[hybrid DFT (HSE06)] HfTcPtAl (F-43m): theoretical lowest direct bandgap = 0.50 eV, theoretical electronic band gap Eg with SOC included = 0.42 eV, theoretical direct gap Eg,dir with spin-orbit coupling included = 0.42 eV
[DFT (r2SCAN)] orthorhombic Ga3PtPdBa (#63): orbital-resolved DOS at EF for Ba 5d (eV⁻¹ per Ba atom) = 0.62, orbital-resolved DOS at EF for Pd 4d (eV⁻¹ per Pd atom) = 0.19, orbital-resolved DOS at EF for Pt 5d (eV⁻¹ per Pt atom) = 0.22, orbital-resolved DOS at EF for Ga 4s (eV⁻¹ per Ga atom) = 0.044, orbital-resolved DOS at EF for Ga 4p (eV⁻¹ per Ga atom) = 0.42
[r2SCAN+rVV10] triclinic LuAgTl2Cl6 (#2): E_form = -1.69 eV atom⁻¹
[DFT (r2SCAN)] cubic GaRhRuSc (#216): plasma frequency = 5.10 eV, Fermi-surface rms average of vF = 4.89 ×10⁵ m/s, ρ·λ = 9.80 ×10⁻¹⁶ Ω m²
[DFT (r2SCAN)] rhombohedral Ce4CO3 (#166): orbital-resolved DOS at EF for Ce 5d (eV⁻¹ per Ce atom) = 0.37, orbital-resolved DOS at EF for Ce 4f (eV⁻¹ per Ce atom) = 0.89, orbital-resolved DOS at EF for C 2p (eV⁻¹ per C atom) = 0.050, orbital-resolved DOS at EF for O 2p (eV⁻¹ per O atom) = 0.023
[DFT (r2SCAN)] orthorhombic NiFeY2Si4 (#38): occupation n_3p per Si atom = 2.9, occupied Si 3p band centre relative to EF = -3.70 eV
[r2SCAN+rVV10] monoclinic IrY4Cl5 (#12): E_form = -2.01 eV atom⁻¹
[r2SCAN+rVV10] triclinic Na2SO4·8H2O (#2): sulfur electric field gradient (Vzz) = 0.78 ×10²¹ V/m², asymmetry parameter of the electric field gradient at S = 0.89, absolute value of eQV_zz/h at the sulfur nucleus = 1.31 MHz, max. NQR freq. (S) = 0.738 MHz
[DFT (r2SCAN)] cubic Cu4PtTi (#216): nearest-neighbour spacing d(Cu–Cu) = 2.37 Å, dNN(Pt–Cu) = 2.79 Å, dNN(Ti–Cu) = 2.79 Å
[DFT (r2SCAN)] triclinic LiCsN2H4S2O6 (#2): modulus of elasticity in shear = 9.6 GPa, E-modulus = 24.7 GPa, negative ratio of transverse to axial strain = 0.29, ρ_calc = 2.71 g cm⁻³, inverse volume compressibility = 16.6 GPa, universal elastic anisotropy index = 1.9
[r2SCAN+rVV10] tetragonal GaCd2AgTe4 (#121): modulus of elasticity in shear = 15.2 GPa, E-modulus = 40.9 GPa, negative ratio of transverse to axial strain = 0.35, ρ_calc = 5.86 g cm⁻³, inverse volume compressibility = 45.4 GPa, universal elastic anisotropy index = 0.88
[r2SCAN+rVV10] KCdCl3 (Pnma): me*[010] = 0.38 m₀, electron effective mass along [001] = 0.48 m₀, electron m* (∥ a) = 0.49 m₀
[DFT (r2SCAN)] cubic ScBi3Ba4O12 (#229): E_form = -2.29 eV atom⁻¹
[DFT (r2SCAN)] orthorhombic PdNiV (#47): V/N = 12.8 Å3/atom
[r2SCAN+rVV10] orthorhombic CrSeI (#63): occupation n_3d per Cr atom = 4.7, normalized first moment of the occupied Cr 3d projected density of states about the VBM = -2.19 eV, occupation n_4p per Se atom = 4.6, normalized first moment of the occupied Se 4p projected density of states about the VBM = -2.97 eV, occupation n_5p per I atom = 5.3, normalized first moment of the occupied I 5p projected density of states about the VBM = -2.23 eV
[DFT (r2SCAN)] monoclinic SnRhY4 (#15): V/N = 27.8 Å3/atom
[DFT (r2SCAN)] orthorhombic GaSc4SiO (#63): elastic stiffness C44 = 44.1 GPa, elastic stiffness C55 = 79.6 GPa, elastic stiffness C66 = 43.8 GPa
[DFT (r2SCAN)] Al2O3 (Pbcn): occupation n_3p per Al atom = 0.7, normalized first moment of the occupied Al 3p projected density of states about the VBM = -3.80 eV, occupation n_2p per O atom = 5.2, normalized first moment of the occupied O 2p projected density of states about the VBM = -2.60 eV
[DFT (r2SCAN)] wurtzite LiBr: E_form = -1.74 eV atom⁻¹ [lab value: LiBr (NaCl type, Fm-3m): formation enthalpy = -1.82 eV/atom (298 K)]
[DFT (r2SCAN)] monoclinic Sn2AuBa8 (#12): E_form = -0.52 eV atom⁻¹
[r2SCAN+rVV10] rhombohedral Ba6P3N (#148): modulus of elasticity in shear = 9.1 GPa, E-modulus = 24.5 GPa, negative ratio of transverse to axial strain = 0.35, ρ_calc = 4.26 g cm⁻³, inverse volume compressibility = 25.0 GPa, universal elastic anisotropy index = 1.7
[r2SCAN+rVV10] Y8BTe4Se3 (R-3m): lightness (L*) = 58, a* = 10, CIE 1976 b* coordinate = 5, metric chroma C*ab = 11
[DFT (r2SCAN)] tetragonal AlTc2 (#139): bulk modulus B0 = 244 GPa
[DFT (r2SCAN)] Mo2Zn9Ga3 (P-3m1): reflectance (λ = 450 nm) = 49 %, reflectance (λ = 550 nm) = 41 %, reflectance (λ = 633 nm) = 38 %, reflectance (λ = 650 nm) = 38 %